DFT results

optB88-vdW on rev-vdW-DF2 geometries run on clean Al(111), ordered monolayer of the sulfonic acid C18H38O3S (R-SO3H → RSO3* + ½ H2, R = octadecyl), Γ = 4.15 molecules nm⁻², 2/cell (remark: not checked against measurements; noisy by about 0.05 eV) finished: bare-surface work function Φ0 = 4.21 eV
BEEF-vdW on rev-vdW-DF2 geometries run on clean Ir(111), ordered monolayer of the phosphonic acid C10H6F17O3P (R-PO(OH)2 → RPO3H* + ½ H2, R = 1H,1H,2H,2H-perfluorodecyl), Γ = 3.14 molecules nm⁻², 2/cell (remark: not checked against measurements) finished: bare-surface work function Φ0 = 5.72 eV
BEEF-vdW on rev-vdW-DF2 geometries run on clean Ti(0001), ordered monolayer of the thiol C18H38S (R-SH → RS* + ½ H2, R = octadecyl), Γ = 4.49 molecules nm⁻², 1/cell (remark: not checked against measurements; r2SCAN+rVV10's magnetism here may be an artefact) finished: bare-surface work function Φ0 = 4.53 eV
optB88-vdW on rev-vdW-DF2 geometries run on clean Au(111), ordered monolayer of the sulfonic acid C8H18O3S (R-SO3H → RSO3* + ½ H2, R = octyl), Γ = 3.92 molecules nm⁻², 2/cell (remark: not checked against measurements; noisy by about 0.05 eV; without the herringbone reconstruction) finished: bare-surface work function Φ0 = 5.51 eV
optB88-vdW on rev-vdW-DF2 geometries run on clean Ni(111), ordered monolayer of the phosphonic acid C6H7O3P (R-PO(OH)2 → RPO3* + H2, R = phenyl), Γ = 4.81 molecules nm⁻², 2/cell (remark: not checked against measurements; noisy by about 0.05 eV) finished: bare-surface work function Φ0 = 5.38 eV
optB88-vdW on rev-vdW-DF2 geometries run on bare Ta(110), ordered monolayer of the phosphonic acid C11H26NO3P (R-PO(OH)2 → RPO3H* + ½ H2, R = 11-aminoundecyl), 3.72 molecules per nm², 2 per cell (remark: not checked against measurements; noisy by about 0.05 eV) finished: bare-surface work function Φ0 = 4.98 eV
r2SCAN+rVV10 on rev-vdW-DF2 geometries run on bare θ-TaN(0001), ending in Ta, ordered monolayer of the phosphonic acid C6H7O3P (R-PO(OH)2 → RPO3H* + ½ H2, R = phenyl), 3.36 molecules per nm², 1 per cell (remark: not checked against measurements) finished: bare-surface work function Φ0 = 5.24 eV
BEEF-vdW on rev-vdW-DF2 geometries run on bare RuO2(110), ordered monolayer of the carboxylic acid C13H26O2 (R-COOH → RCOO* + H*, R = dodecyl, H* on a surface anion), 3.4 molecules per nm², 2 per cell (remark: not checked against measurements; r2SCAN+rVV10's magnetism here may be an artefact) finished: bare-surface work function Φ0 = 5.79 eV